Simulation summary

At the LDA level, Hf2ZrS6 (C2/m) (+1% biaxial strain in the (001) plane) shows a hole effective mass (harmonic mean over directions) of 0.629 m_e.
According to GGA-PBE, WMo3O12 (Pm) (-0.5% biaxial strain in the (001) plane) has a hole effective mass (harmonic mean over directions) of 1.745 m_e.